formula & space group & system & functional & remark & result \\
\hline
SrTlB$_2$O$_6$ & R-3 & - & AM05 & - & density of states within about 0.2 eV of the Fermi level 0.489 states/eV per atom \\
AlPSnS & P3m1 & - & rev-vdW-DF2 & doubtful & mean electron effective mass 0.17 electron masses \\
BaMg$_6$Ag$_4$ & P-6m2 & - & vdW-DF-cx & - & volume 22.3 Å³ per atom \\
In$_2$Al$_3$PAs$_4$ & Imm2 & - & PET-OMat-S (machine-learned potential) & - & lowest optical phonon at the zone centre (negative if imaginary) 49.17 cm⁻¹ \\
Hf$_3$Ga$_5$ & Pmmm & - & LDA & doubtful: it includes the strain energy of another functional's geometry & formation energy -0.49 eV per atom \\
Rh$_2$CoBi & I4/mmm & FM configuration & LDA & - & density of states within about 0.4 eV of the Fermi level 0.955 states/eV per atom; spin polarisation near the Fermi level -41.36 %; largest spin moment on one atom 1.542 μB \\
CuC2N3 & Cmcm & +1.2% shear strain between [001] and [100] & HSE06+D3(BJ) & - & mean electron effective mass 0.38 electron masses \\
Ni$_2$Cu$_4$Al & R3m & -0.8% (0001) biaxial strain & EAM (force field) & - & volume 12.0 Å³ per atom \\